First-principles data

* Mg2YPd2 (space group I4/mmm): HISS average volume per atom 20.4 Å³ per atom
* WPt2In (space group P4/mmm): HSE12s+SOC average volume per atom 16.2 Å³ per atom
* PdGa₂ (space group I4/mcm): PET-MAD-S 1.6 (machine-learned potential) G_VRH 25.04 GPa, E_VRH 69.47 GPa, second-order elastic constant C11 130.1 GPa, second-order elastic constant C12 105.8 GPa, second-order elastic constant C13 76.45 GPa, second-order elastic constant C33 149.7 GPa
* Cu₂SiO₃ (space group Cmc2₁): HSE06+D3(BJ) average volume per atom 12.5 Å³ per atom
* Cr3Si-type V₃Ge: PBEsol density of electronic states g(E) within roughly 0.2 eV on either side of the Fermi level 1.534 states/eV per atom
* ordered Mo₀.₇₅W₀.₂₅N (space group P6̄m2), ε_[112̄0] = +1.6%, uniaxial: PET-OMat-S (machine-learned potential) minimum optical phonon frequency ω_min at the Γ point (imaginary modes negative) 128.3 cm⁻¹
* ordered Cd₀.₅Hg₀.₂₅Zn₀.₂₅S (space group R3m), ε_[11̄00] = +3%, uniaxial: HSE06 average volume per atom 24.4 Å³ per atom
* Ga₂Al₂AsBi₃ (space group P3m1): optPBE-vdW G_VRH 21.24 GPa, E_VRH 54.00 GPa, second-order elastic constant C11 68.74 GPa, second-order elastic constant C12 28.49 GPa, second-order elastic constant C13 18.14 GPa, second-order elastic constant C33 86.95 GPa
* CdInGaSe₂Te₂ (space group C2): optB88-vdW average electron effective mass 0.11 m_e
* KAlGeO₄ (space group I4̄): SevenNet-0+D3(BJ) (machine-learned potential) average volume per atom 16.1 Å³ per atom
* AgCu₃In₂ (space group P3m1): PET-OMat-S (machine-learned potential) average volume per atom 17.4 Å³ per atom
* PbTe₂ (space group I4/mcm), shear strain of +2.25% between the [110] and [001] directions: SevenNet-0 (machine-learned potential) (remark: without LO-TO splitting) ω_max(Γ) 170 cm⁻¹
* PtS (space group P42/m), -4.5% uniaxial strain along [110]: HSE06 calculated VBM–CBM gap 1.08 eV [measured: unstrained PtS (P42/mmc): optical gap = 0.8 eV (300 K, direct)]
* GeSiC (space group P3m1), ε_[0001] = -3%, uniaxial: r²SCAN+SOC (remark: doubtful) strain energy per atom 10.75 meV atom⁻¹
* V6GeSi (space group Pm-3): PBEsol average volume per atom 12.8 Å³ per atom
* LiCu₃TiSe₄ (space group P4̄3m): WC hole eff. mass (directional harmonic avg.) 0.580 m_e, G_VRH 19.46 GPa, E_VRH 51.87 GPa, second-order elastic constant C11 85.32 GPa, second-order elastic constant C12 34.86 GPa